Q: What does rev-vdW-DF2 give for MoBr$_{4}$* on Mo(110) (remark: some starts fell apart, so it may be short-lived)?
A: The shortest bond between an Mo atom of the adsorbate and an Mo atom of the surface is 2.48 Å, the shortest Br–Mo bond length between adsorbate and surface is 2.71 Å and the maximum Mo-Br bond length within the adsorbate is 2.96 Å.

Q: What does rev-vdW-DF2 give for MoO(OH) on β-Mo$_{2}$N(001) with both Mo and N atoms in the terminating layer?
A: The shortest bond between an Mo atom of the adsorbate and an Mo atom of the surface is 2.61 Å, the shortest O–Mo bond length between adsorbate and surface is 2.04 Å, the maximum Mo-O bond length within the adsorbate is 2.02 Å and the intra-adsorbate O–H bond length is 0.97 Å.